We ran r²SCAN on tetragonal Ba2HfO4 [I4/mmm, tetragonal] and found that its calculated lowest direct band-gap energy E_dir is 4.036 eV. We ran HSE on tetragonal AgS2Y(001) [P-42_1m, tetragonal] (16.3 Å thick film) and found that its calculated band gap Eg is 2.5 eV. We ran HSE12s on the (110) surface of Mo4BSi [P4/mcc] (8.1 Å film) (remark: doubtful: it includes the strain energy of another functional's geometry) and found that its surface energy γ is 3.1 J/m^2. When a neutral H interstitial in Mo3VS6Se2 [P-6m2] (36-atom cell, from the pure elements) is calculated with rVV10, the E_f is -0.1 eV. When an As_Se center (next to 4 Mg) in tetragonal HgMg2Se5Zn2 [I-4m2, tetragonal] (1 of 25 replaced) is calculated with GGA-PBEsol (remark: doubtful: the moment doesn't fit the electron count, so bands are partly filled on this k-mesh), the net spin magnetic moment per cell is 0.502 μ_B and the maximum site-projected spin moment is 0.163 μ_B. When triclinic Ir3Ti4(001) [P-1, triclinic] (11.7 Å thick film) is calculated with GGA-PBEsol, the mean density of states in a window of roughly ±0.2 eV centred on EF is 0.848 states/eV per atom. When tetragonal AlMnSi [P4/nmm, tetragonal] is calculated with r²SCAN, the mean density of states in a window of roughly ±0.2 eV centred on EF is 0.381 states/eV per atom, the spin polarisation near the Fermi level is -9.05 % and the maximum site-projected spin moment is 1.982 μ_B. When cubic AlO6RuSr2 [Fm-3m, cubic] is calculated with PBEsol+DMFT (remark: not the ground state), the maximum dynamically screened moment of a d shell in the paramagnetic state is 2.304 μ_B and the largest unscreened (instantaneous) d-shell local moment is 2.628 μ_B. We ran PET-OMat-S (machine-learned potential) on a neutral Y-on-Pd antisite in Y2PdAuAl4 [Amm2] (32-atom cell, from the pure elements) and found that its E_f is 3.8 eV. We ran HSE on a Hf_Y center in tetragonal Al5NiY [P4/mmm, tetragonal] (1 of 4 replaced) and found that its mean density of states in a window of roughly ±0.4 eV centred on EF is 0.256 states/eV per atom. We ran PET-OMat-S (machine-learned potential) on a C_N center (next to 6 Al) in trigonal Al3N6Sc2Y [P-3m1, trigonal] (1 of 24 replaced) and found that its ΔE_sub is 3.7 eV. We ran PET-OMAD-S (machine-learned potential) on a W_Cu center in L12 AuCu3 [Pm-3m, cubic] (1 of 24 replaced) and found that its ΔE_sub is 2.0 eV. When a Ba_Sr center in tetragonal CuIn3Sr [I4mm, tetragonal] (1 of 5 replaced) is calculated with r2SCAN+D3(BJ)-ATM+SOC (remark: doubtful: it includes the strain energy of another functional's geometry), the ΔE_sub is -0.1 eV. We ran r²SCAN on trigonal Pt5Rh2Ru7 [P3m1, trigonal] and found that its mean density of states in a window of roughly ±0.4 eV centred on EF is 1.158 states/eV per atom. When tetragonal BaIn2Te4(101) [P4/nbm, tetragonal] (13.6 Å thick film) is calculated with GGA-PBEsol, the E_vac − E_VBM is 5.2 eV. When a V_Y⁰ center (next to 3 Ge) in tetragonal AuGe5Y8 [I-4, tetragonal] (28-atom host supercell, chemical potentials taken from the elemental phases) is calculated with BEEF-vdW (remark: doubtful: it includes the strain energy of another functional's geometry), the E_f is 2.6 eV. When monoclinic C3N2Zr6(110) [C2/m, monoclinic] (4.7 Å thick film) is calculated with GGA-PBEsol, the mean density of states in a window of roughly ±0.2 eV centred on EF is 0.599 states/eV per atom. When an Al_Y⁰ center (12-fold site) in monoclinic Al9Co2Y3 [C2/m, monoclinic] (28-atom host supercell, chemical potentials taken from the elemental phases) is calculated with PET-OMat-S (machine-learned potential), the E_f is 2.6 eV. When P substituting for S in MgHgZn2S4 [I-42m] (1 in 16) is calculated with r2SCAN+D3(BJ), the ΔE_sub is 2.6 eV. When SrLaSi4 [I-4m2] is calculated with MACE-MPA-0 (machine-learned potential), the volume is 22 Å^3/atom. We ran MS-PBEl on orthorhombic Mg2SiZn(010) [Amm2, orthorhombic] (9.7 Å thick film) and found that its work function φ is 4.1 eV. We ran LDA on a V_P⁰ center (site 1 of 2) in monoclinic In5P2Sb3 [Cm, monoclinic] (40-atom host supercell, chemical potentials taken from the elemental phases) (remark: doubtful: it includes the strain energy of another functional's geometry) and found that its E_f is 1.9 eV. When trigonal Ir2O6Y [P-31m, trigonal] is calculated with HSE12s (remark: not the ground state), the net magnetic moment μ is 0.3 μ_B/atom. We ran r²SCAN on monoclinic Al2N6Sc3Y [Cm, monoclinic] and found that its volume is 11 Å^3/atom.